First-principles data

Formula; Case; Method; Remark; Result
C replacing Si near the SiO2/4H-SiC interfaces on both polar faces (model 3); 5.1 Å into the amorphous SiO2 from interface 1, the Si face, (0001), of 4H-SiC against SiO2, at a site bonded to 4 O, Fermi level at the VBM of 4H-SiC, against graphite and Si; HISS; "one site in one model; includes a wider rearrangement of the stack; its depth differs with its charge; not checked against measurements"; formation energy, charge state -2 16.01 eV
CH3CH2O adsorbed on Ru(0001) precovered with 1.9 (MeCp) per nm²; 1.59 nm² cell; r²SCAN+rVV10//rev-vdW-DF2; the same calculation in rev-vdW-DF2 missed its lab check on clean surfaces; formation energy (gas-phase references: CH4, H2O, H2) 0.85 eV
adsorbed AlH(CH3) on Al-terminated RuAl(100) carrying 5.6 pre-adsorbed Cl per nm²; 1.07 nm² cell; optB88-vdW//rev-vdW-DF2; "the same calculation in rev-vdW-DF2 missed its lab check on clean surfaces; the search may have missed a lower arrangement of the layer"; "formation energy relative to Al(s) and CH4(g) -0.91 eV; shift in adsorption energy vs. the clean surface (positive if weaker) -0.96 eV"
N substituting for O near the a-SiO2/a-InGaZnO4 interface; 3.0 Å into the amorphous InGaZnO4 from interface 1, at a site bonded to 1 Ga + 1 In + 2 Zn, Fermi level at the VBM of amorphous InGaZnO4, against N2 molecules and O2 molecules; hybrid DFT (HSE06); "one site in one model; includes a wider rearrangement of the stack; not converged with the cell's size; not checked against measurements"; formation energy, charge state +2 1.11 eV
Mo(cyclo[CCHCHCHCHCH]) adsorbed on Si-terminated Mo3Si(110) precovered with 17.7 Si per nm²; 1.35 nm² cell; optB88-vdW//rev-vdW-DF2; "the same calculation in rev-vdW-DF2 missed its lab check on clean surfaces; the surface itself rearranges; the layer rearranges into a lower form than its reference; the search may have missed a lower arrangement of the layer"; "ΔE_f (vs. Mo(s), CH4(g), H2(g)) 5.63 eV; shift in adsorption energy vs. the clean surface (positive if weaker) -0.23 eV"
interstitial O at the interface between SiO2 and Si0.5Ge0.5(001) strained to the Si lattice; 1.7 Å into the Si0.5Ge0.5 from interface 1, bonded to 2 Si at charge 0, bonded to 3 Si at charge -2, Fermi level at the VBM of Si0.5Ge0.5, against O2 molecules; DFT (r2SCAN); "one site in one model; its depth differs with its charge; not checked against measurements"; "formation energy, charge state -1 -0.48 eV; formation energy, charge state -2 -0.15 eV"
La substituting for Al near the a-Al2O3/a-InGaZnO4 interface; 0.7 Å into the amorphous InGaZnO4 from interface 2, at a site bonded to 4 O, Fermi level at the VBM of amorphous InGaZnO4, against double hcp La and fcc Al; HISS; "one site in one model; includes a wider rearrangement of the stack; a hybrid's energy for a metal is a doubtful reference; not checked against measurements"; formation energy, charge state 0 0.37 eV
As vacancy near the Al2O3/Ga-terminated GaAs(001) interface; 1.7 Å into the GaAs from interface 1, the upper cation-terminated (001) face of GaAs against Al2O3, at a site bonded to 4 Ga, Fermi level at the VBM of GaAs, against grey As; HISS; "one site in one model; the defect moves or rebonds away from this site; includes a wider rearrangement of the stack; a lower state of another sort isn't counted; not converged with the cell's size; not checked against measurements"; formation energy, charge state +1 2.38 eV
SiHOC(CH3)(CHC(CH3)(O)) adsorbed on Pt(111); -; optB88-vdW//rev-vdW-DF2; the same calculation in rev-vdW-DF2 missed its lab check; formation energy ΔE_f with respect to gaseous CH4, H2O, SiH4 and H2 1.78 eV
SiH2I adsorbed on Ru/Si-terminated CsCl-type RuSi(110) precovered with 2.1 tmm per nm²; 0.97 nm² cell, tmm: trimethylenemethane; RPBE//rev-vdW-DF2; the same calculation in rev-vdW-DF2 missed its lab check on clean surfaces; "formation energy (gas-phase references: SiH4, HI, H2) -1.39 eV; shift in adsorption energy vs. the clean surface (positive if weaker) 0.03 eV"
CH2CH2OH on the (110) surface of molybdenum precovered with 10.7 CO species per nm²; 1.12 nm² cell; RPBE//rev-vdW-DF2; the same calculation in rev-vdW-DF2 missed its lab check on clean surfaces; "formation energy (gas-phase references: CH4, H2O, H2) 4.16 eV; shift in adsorption energy vs. the clean surface (positive if weaker) 1.97 eV"
atomic Ti adsorbed on Al-terminated γ-TiAl(110) precovered with 15.3 Al per nm²; 1.37 nm² cell; r²SCAN+rVV10//rev-vdW-DF2; "the same calculation in rev-vdW-DF2 missed its lab check on clean surfaces; the energy of spin polarization is rev-vdW-DF2's; the slab's lower magnetic state isn't used"; "formation energy with solid elemental Ti as reference 0.64 eV; shift in adsorption energy vs. the clean surface (positive if weaker) 0.03 eV"
substitutional N on the O site near the interface of SiO2 on the polar faces of GaN; 2.0 Å into the amorphous SiO2 from interface 2, the N face, (000-1), of GaN against SiO2, at a site bonded to 1 Ga + 1 Si, Fermi level at the VBM of GaN, against N2 molecules and O2 molecules; hybrid DFT (HSE06); "one site in one model; not checked against measurements"; "formation energy, charge state +2 2.82 eV; formation energy, charge state +1 3.54 eV; formation energy, charge state 0 5.06 eV; formation energy, charge state -1 7.02 eV"
Al(N(CH3)2)(CH3O) on an Al-terminated D0₂₃-ZrAl3(110) slab; -; r²SCAN+rVV10//rev-vdW-DF2; the same calculation in rev-vdW-DF2 missed its lab check; ΔE_f (vs. Al(s), CH4(g), NH3(g), H2O(g), H2(g)) 0.34 eV
Fe substituting for In near the a-HfO2/a-In3GaZn2O8 interface; 0.7 Å into the amorphous In3GaZn2O8 from interface 2, at a site bonded to 6 O, Fermi level at the VBM of amorphous In3GaZn2O8, against bcc Fe and tetragonal In; HISS; "one site in one model; a hybrid's energy for a metal is a doubtful reference; not checked against measurements"; "formation energy, charge state 0 -0.02 eV; formation energy, charge state -1 2.93 eV"
HfCpCl2 adsorbed on Hf/N-terminated HfN(100); -; optB88-vdW//rev-vdW-DF2; the same calculation in rev-vdW-DF2 missed its lab check; E_f (vs. Hf(s), CH4(g), HCl(g), H2(g)) -0.91 eV
H adatom on Si-terminated NiSi2(111) at an H precoverage of 7.8 nm⁻²; 1.15 nm² cell; r²SCAN+rVV10//rev-vdW-DF2; the same calculation in rev-vdW-DF2 missed its lab check on clean surfaces; "formation energy w.r.t. H2 gas 0.02 eV; shift in adsorption energy vs. the clean surface (positive if weaker) 0.43 eV"
interstitial O in non-crystalline Ga-Zn oxide of metal ratio Ga:Zn = 2:1; at a site where it rests at charge 0 as a peroxide ion, with O bonded to Ga at 1.95 Å, Zn at 2.03 Å, Ga at 2.03 Å, and O bonded to Ga at 1.99 Å, Zn at 2.22 Å, Fermi level at the conduction band minimum, against ½O2; HISS; "a learned potential made the glass; not checked against measurements, and a related check on crystals missed; a single hole may be bound too weakly; one site in one model; a lower form of another sort isn't counted"; formation energy of the defect in the -1 charge state -0.12 eV
BH2 adsorbed on Ir(211) precovered with 14.6 F per nm²; 1.09 nm² cell; RPBE//rev-vdW-DF2; "the same calculation in rev-vdW-DF2 missed its lab check on clean surfaces; the layer rearranges into a higher form than its reference, and a lower one may exist; the layer has a lower arrangement that the search missed"; formation energy relative to BH3(g) and H2(g) -0.88 eV
interstitial Cl in amorphous In-Ga oxide (In:Ga = 1:1); at a site where it rests at charge -1 as a chloride ion, with Cl bonded to In at 2.43 Å, In at 2.95 Å, Fermi level at the conduction band minimum, against ½Cl2; HISS; "a learned potential made the glass; not checked against measurements; one site in one model"; formation energy of the defect in the -1 charge state -1.38 eV
interstitial H near the Al2O3/Si(001) interface; 0.5 Å into the amorphous Al2O3 from interface 1, the upper (001) face of Si against Al2O3, bonded to 1 O at charge +1, bonded to 1 Al at charge -1, Fermi level at the VBM of Si, against H2 molecules; HISS; "one site in one model; not checked against measurements"; formation energy, charge state -1 1.88 eV
cyclo-C(CH2CH3)(SiI)CHCHCHCH/CoSi2(110) (Co/Si termination); -; rev-vdW-DF2; this method missed its lab check; formation energy ΔE_f with respect to gaseous CH4, SiH4, HI and H2 4.58 eV
atomic Al adsorbed on Al/Rh-terminated RhAl(110) precovered with 8.9 O per nm²; 1.01 nm² cell; optB88-vdW//rev-vdW-DF2; "the same calculation in rev-vdW-DF2 missed its lab check on clean surfaces; the surface itself rearranges; may include a further rebuilding of the surface"; "formation energy with solid elemental Al as reference -2.25 eV; shift in adsorption energy vs. the clean surface (positive if weaker) -1.61 eV"
cyclo-C(CH3)N(CH3)SiHN(CH3) adsorbed on Ni(111); -; r²SCAN+rVV10//rev-vdW-DF2; "the same calculation in rev-vdW-DF2 missed its lab check; some starts fell apart, so it may be short-lived"; formation energy ΔE_f with respect to gaseous CH4, NH3, SiH4 and H2 2.93 eV